Computed values

Formula	Symmetry	System	Method	Remark	Result
gas-phase silylation Pt(CH3)2(cod) + SiH4 → Pt(SiH3)(CH3)(cod) + CH4	-	cod: 1,5-cyclooctadiene	transition-state theory with Eckart tunneling on r²SCAN-D4//ωB97X-D3(BJ)	not checked against measurements	log₁₀[k∞(100 °C)/(cm³ molec⁻¹ s⁻¹)] -23.8; log₁₀[k∞(200 °C)/(cm³ molec⁻¹ s⁻¹)] -21.8; log₁₀[k∞(300 °C)/(cm³ molec⁻¹ s⁻¹)] -20.4; log₁₀[k∞(400 °C)/(cm³ molec⁻¹ s⁻¹)] -19.4
bare Mo(110)	-	reacted Ta(NMe2)5 (split into C8H24N4Ta (on Mo) and C2H6N (on Mo)), coverage 0.89 per nm²	r²SCAN on r²SCAN+rVV10 geometries	other products may be lower	work function after adsorption 3.04 eV
zinc interstitial in amorphous Si3N4	-	in charge state +2, EF = (E_VBM + E_CBM)/2, averaged over the most favourable site per cell	r2SCAN	not checked against measurements; a learned potential made the glass; the guest binds to a flaw of the glass in some cells	E_sol vs. bulk Zn 1.52 eV; incorporation energy relative to an isolated Zn atom 0.04 eV
slab of Ge(110) whose top-layer atoms are each capped with one H	-	etch step (*Ge)(*GeH)2GeH + HF(g) → (*GeH)2GeHF + *GeH (HF breaking the Ge-Ge back bond), cell area 1.36 nm²	r²SCAN+rVV10	-	Ge-F distance at the transition state (a bond that the reaction forms) 2.17 Å; Ge-H distance at the transition state (a bond that the reaction forms) 2.02 Å; fluorine–hydrogen separation in the transition state for the bond that breaks 1.01 angstrom; TS bond distance of the Ge–Ge bond cleaved in the reaction 3.29 angstrom
dissociation of adsorbed SiClI into adsorbed SiI and an adsorbed Cl atom on Si-terminated IrSi(011) (axes b < a < c)	-	-	harmonic transition-state theory on r²SCAN+rVV10//rev-vdW-DF2	the same calculation in rev-vdW-DF2 missed its lab check on barriers	log10 kf(200 °C) in s⁻¹ 7.5; log10 kf(300 °C) in s⁻¹ 8.4; log10 kf(400 °C) in s⁻¹ 9.0
HfSiO4	I41/amd	N on O's site next to interstitial H, charge +1, spin 1/2, about C1 symmetry, nucleus: O with 1 Si at 1.63 Å and 2 Hf at 2.14 to 2.30 Å, 2.5 Å from the atom with the most spin	PBEsol on HSE06 geometries	this charge is never the stable one	isotropic hyperfine interaction with the oxygen-17 nucleus -16.4 MHz; oxygen-17 anisotropic hyperfine constant b, defined by A∥ = a + 2b -19.0 MHz; CQ(¹⁷O) -1.89 MHz; Voronoi spin population of the atom 0.117 electrons
Br adatom on the Al-terminated (110) surface of γ-TiAl	-	-	rev-vdW-DF2	-	shortest interfacial Br–Al bond, adsorbate Br to surface Al 2.57 angstrom
interstitial vanadium inside the layer in free-standing monolayer 2H-MoS2	-	-	r²SCAN+rVV10	-	stable charge state at midgap Fermi level 0.00 e
aqueous protolysis reaction [In(C3H4N2)(H2O)5]³⁺ ⇄ [In(C3H4N2)(OH)(H2O)4]²⁺ + H⁺	-	ligand, in any protonation state: pyrazole	r²SCAN-D4/SMD//B3LYP-D4 with no outer waters and a literature proton hydration energy	the same calculation in ωB97M-V/SMD missed its lab check; the method's mean absolute error on like measurements is 4.0 log units; a structure keeps a stray imaginary mode	acid dissociation exponent at 25 °C -1.6
F-43m phase of InAs with Ga-for-In substitution at 6.25% of the In positions (doping level 1.1×10²¹ cm⁻³)	-	periodic impurity array (q = 0), undoped r2SCAN+rVV10 latt. params., w/o SOC	HSE06 on r²SCAN geometries	not checked against measurements	dopant scattering strength for electrons 1.19 eV from the band edge at scattering vector 1.03 Å⁻¹, as rms matrix element times cell volume 29 eV Å³
H⁻ formation from gaseous GaH3(PH3) by electron-induced ion-pair dissociation, leaving GaH2(PH3)⁺	-	-	r²SCAN-D4//ωB97X-D3(BJ)	not checked against measurements	thermodynamic energy threshold E_thr at 0 K 8.70 eV
Ti-for-S substitution in a freestanding 1T-phase SnS2 monolayer	-	-	dielectric-dependent range-separated hybrid r²SCAN	the same atoms are lower as another defect; an unsure charge correction; such values missed their lab check	(+2/+1) CTL above the VBM 1.24 eV; (+2/+1) CTL below the CBM 2.34 eV; position of the +2/+1 defect transition level relative to E_vac -6.78 eV